We ran r2SCAN on Au2PdIn in I-4m2 and found that its intrinsic resistivity at 300 K is 10.0 μΩ·cm.

We ran r2SCAN on SrAu₂Sn in R-3m and found that its intrinsic resistivity at 300 K is 24.6 μΩ·cm.

We ran PBEsol on Pt₃Ag₂Cu in P-3m1 and found that its intrinsic resistivity at 300 K is 3.6 μΩ·cm.

We ran PBEsol on TaMoPd₂ in Cmmm and found that its intrinsic resistivity at 300 K is 15.4 μΩ·cm.